With PET-OMat-S (machine-learned potential), we obtain for Cl5La3O4Ti (space group Pnma) ((100) biaxial strain, ε = -2%) a cell volume per atom of 19 A^3/atom.

With r2SCAN+rVV10, we obtain for CoNi3Sn2 (space group P-3m1) ((0001) biaxial strain, ε = -2.4%) a density of states N(E) averaged over approximately E_F ± 0.2 eV of 0.629 states/eV per atom.

With DFT-PBEsol, we obtain for MoTa6 (space group I4/mmm) (P = 6 GPa) a density of states N(E) averaged over approximately E_F ± 0.2 eV of 1.123 states/eV per atom.

With r2SCAN+D3(BJ), we obtain for 3R-TaSe2 (space group R3m) (at 2 GPa) a dilatation ΔV/V of -4.153 %.

With DFT (r2SCAN), we obtain for BaGeRhSr (space group R3m) (remark: doubtful) an average Fermi velocity of 2.358 10⁵ m/s.

Calculations on PbW3 (space group Pm-3n) ((111) biaxial strain, ε = +1%) with DFT-PBEsol yield a density of states N(E) averaged over approximately E_F ± 0.2 eV of 0.574 states/eV per atom, an energy relative to the unstrained structure of 2.855 meV atom⁻¹ and a mean in-plane stress (negative in compression) of 2.704 GPa.

Calculations on Cs3NbO4 (space group Imm2) ((001) biaxial strain, ε = -1.5%) with hybrid DFT (HSE06) yield a calculated smallest direct gap of 4.805 eV, an energy relative to the unstrained structure of 1.968 meV atom⁻¹ and a mean in-plane stress (negative in compression) of -0.679 GPa.

Calculations on Au3GaMg4 (space group R-3m) with DFT-PBEsol yield an enthalpy of formation of -0.5 eV atom⁻¹.

Calculations on HfNi2Ru4Zn (space group Amm2) (-2.25% biaxial (001) strain at constant perpendicular cell length) with hybrid DFT (HSE06) yield a density of states N(E) averaged over approximately E_F ± 0.2 eV of 0.617 states/eV per atom, an energy relative to the unstrained structure of 23.93 meV atom⁻¹ and a mean in-plane stress (negative in compression) of -13.14 GPa.

Calculations on AlCoCu (space group P3m1) with DFT-PBEsol yield a mass density of 6.747 g/cm³, an average nearest-neighbour interatomic distance of 2.476 Å, a unit-cell parameter a of 2.630 Å, a unit cell dimension c of 12.28 Å and an average nearest-neighbor distance at the 12-coordinate Cu site of 2.578 Å.

Calculations on LiCuSe (space group P63/mmc) with DFT (r2SCAN) yield a lowest Γ-point phonon frequency excluding acoustic modes (imaginary reported as negative) of -45.41 cm⁻¹.

With PET-MAD-S 1.6 (machine-learned potential), we obtain for Al3Cu3Pt (space group R3m) a Hill shear modulus of 53.39 GPa, an E_VRH of 139.7 GPa, a C11 of 174.8 GPa, a C12 of 79.75 GPa, a C13 of 91.38 GPa and a C33 of 232.7 GPa.